RPBE on r2SCAN geometries gives Mo migration by the vacancy mechanism in TaN in P-6m2 (on Ta's site, paired with a vacancy of Ta) (remark: not checked against measurements) an Eb(solute–vacancy), with Eb > 0 for attraction of 0.20 eV.